Computed values

Formula & Symmetry & System & Functional & Remark & CBM effective mass [m₀] \\
\hline
orthorhombic La$_{2}$TiO$_{5}$ & - & -2% [100] uniaxial strain & PBE & - & 2.49 \\
CdZn3S4 & Cm & at 12 GPa & PBE & - & 0.19 \\
ZnNaHCl₂ & Pmmm & - & LDA (VWN) & doubtful & 0.77 \\
Li$_{2}$TeO$_{3}$ & Cc & -0.5% isotropic strain within the (100) plane & PBE & - & 1.05 \\
K2Na2OI2 & I4/mmm & - & r2SCAN+rVV10 & - & 0.33 \\
In$_{4}$Se$_{3}$S & R3m & -1.6% isotropic strain within the (0001) plane & r2SCAN+D3(BJ) & - & 0.12 \\
SnWO$_{5}$ & I4mm & - & r2SCAN & - & 1.33 \\
BiIn$_{2}$GaS$_{6}$ & R3 & - & PBE & - & 0.80 \\